Compound	Theory	Remark	Activation energy from the adsorbed reactant [eV]
splitting of CH<sub>2</sub>CCH* into co-products CH<sub>2</sub>C* and CH* on the (0001) face of ruthenium	rev-vdW-DF2	this method missed its lab check	0.78
splitting of chemisorbed CH<sub>2</sub>CHCHC into adsorbed CHCHCHC and a hydrogen adatom on Si-terminated C54-type TiSi<sub>2</sub>(111)	optB88-vdW//rev-vdW-DF2	the same calculation in rev-vdW-DF2 missed its lab check; the surface itself rearranges	0.95